Computed values

DFT (PBEsol) run on InGa3N4 (P3m1), -3% uniaxial strain along [0001] finished: mean transverse strain ε_trans = 0.772 %
GW (G0W0@LDA) run on CuAlF4 (No. 65), 2 GPa finished: calculated E_g (direct) = 3.460 eV